Calculated properties

* ordered Mg$_{0.75}$Cd$_{0.25}$O (Pmmm, orthorhombic): LDA (VWN) theoretical band gap 1.83 eV
* ordered CaS$_{0.5}$Te$_{0.5}$ (P4/mmm, tetragonal): DD-RSH-CAM theoretical band gap 3.09 eV
* Ca$_{3}$PbF$_{8}$ (Pm-3m, cubic): DFT-LDA theoretical band gap 4.79 eV
* TeS$_{3}$ (R-3c, rhombohedral): HSE12 theoretical band gap 0.00 eV
* CaNiF$_{6}$ (R-3, rhombohedral): DFT-LDA theoretical band gap 1.30 eV
* TiCuAl$_{5}$ (P4/mmm, tetragonal): SCAN theoretical band gap 0.00 eV
* In2O3 (C2/m), -3% uniaxial strain along [100]: GGA-PBEsol theoretical band gap 0.68 eV [lab value: unstrained In2O3 (Ia-3): band gap 2.61 eV]
* Ti2MoPd (P4/mmm): rev-vdW-DF2 theoretical band gap 0.00 eV
* TlSbF$_{4}$ (C2, monoclinic), +2% biaxial strain in the (001) plane, other dimensions held: DFT-LDA theoretical band gap 4.11 eV
* Bi$_{2}$Sb$_{4}$O$_{8}$Se (P-1, triclinic): optB88-vdW theoretical band gap 1.81 eV
* t-zirconium oxide, +1% uniaxial strain along [001]: HSE theoretical band gap 5.76 eV [lab value: unstrained ZrO2 (tetragonal, P42/nmc): band gap 5.8 eV]
* CdGa4Bi4Te (R3m): HSE theoretical band gap 0.00 eV
* sodium peroxide (NaO) (P4$_{2}$/mnm, tetragonal): GGA-PBEsol theoretical band gap 2.24 eV
* TiTa$_{2}$Cr (P4/mmm, tetragonal): N12-SX theoretical band gap 0.00 eV
* CsK2I3 (P-3m1): rSCAN theoretical band gap 4.35 eV
* orthorhombic zirconium molybdate, -1.6% biaxial strain in the (001) plane: HSE theoretical band gap 4.65 eV
* β-MoB2 (R-3m), at 2.5 GPa: optB86b-vdW theoretical band gap 0.00 eV [lab value: MoB2 (hexagonal, P6/mmm) at ambient pressure: band gap 0 eV (metallic, no gap)]
* CaMg2Au2 (I4/mmm): HSE theoretical band gap 0.00 eV
* NbW$_{4}$Mo (C2/m, monoclinic), +3% uniaxial strain along [010]: GGA-PBEsol theoretical band gap 0.00 eV
* In$_{2}$AlAsSb$_{2}$ (P3m1, trigonal), +2% biaxial strain in the (0001) plane: DFT-LDA theoretical band gap 0.00 eV
* Cs$_{2}$PbI$_{2}$At$_{2}$ (I4/mmm, tetragonal), at 1.5 GPa: HISS theoretical band gap 2.19 eV
* Li$_{2}$TlAsBr$_{6}$ (R-3, rhombohedral), on the lattice of Li2TlSbBr6: HSE theoretical band gap 3.32 eV
* K$_{2}$CdF$_{6}$ (Fm-3m, cubic): GGA-PBEsol (remark: doubtful: a missing or small moment may come from starting with too little spin, or none) theoretical band gap 0.00 eV
* Zr2TaRh (Cmmm): GGA-PBEsol theoretical band gap 0.00 eV